Simulation summary

Compound & Symmetry & Theory & Remark & net magnetization [Bohr magnetons per atom] \\
\hline
lanthanum monogermanide & Cmcm & DFT (r2SCAN) & - & 0.00 \\
caesium lithium sulphate & P6_3 & r2SCAN0 & - & 0.00 \\
ScVCl6 & C2/c & r2SCAN+U+rVV10 & the magnetic order is undecided & 0.00 \\
BaPt2Sb2 & C2/m & DFT (r2SCAN) & - & 0.00 \\
Cs2NiSb2 & I4/m & DFT (r2SCAN) & the magnetic order is undecided & 0.10 \\
IrReO4 & Cmmm & DFT (PBEsol) & the magnetic order is undecided & 0.00 \\
Li4BaSrTe4 & P-3m1 & HSEsol & - & 0.00 \\
CeCrB4 & Pbam & DFT (r2SCAN) & - & 0.00 \\
LiCaFeF6 & P312 & r2SCAN+U & - & 0.56 \\
CaLuRu2B4 & P2_1/m & DFT (r2SCAN) & - & 0.00 \\
Lu3Ru9Si2B4 & P6/mmm & DFT (r2SCAN) & - & 0.00 \\
CaHfSiO5 & P-1 & DFT (PBE) & - & 0.00 \\
Rb2CrO3 & Cmcm & r2SCAN+U & - & 0.00 \\
PbPtF6 & R-3 & DFT (r2SCAN) & - & 0.00 \\
KCu2I3 & Cmc21 & r2SCAN+rVV10 & - & 0.00 \\
nickel monoxide & P-3m1 & r2SCAN+U & - & 0.00 \\
VFe2 & I4/mmm & DFT (PBE) & - & 1.08 \\
GdNiP & P-6m2 & DFT (r2SCAN) & - & 2.44 \\
TiBeC & P-6m2 & DFT (r2SCAN) & - & 0.00 \\
UTaN2 & Pnma & DFT (r2SCAN) & - & 0.00 \\
TaBeB & P6_3/mmc & DFT (PBE) & - & 0.00 \\
CsSnF5 & P4/mmm & PBE0 & - & 0.00 \\
Rb2Hg3S4 & Ibam & DFT (r2SCAN) & - & 0.00 \\
Rb4Pb4Sn5 & I4mm & DFT (r2SCAN) & - & 0.00 \\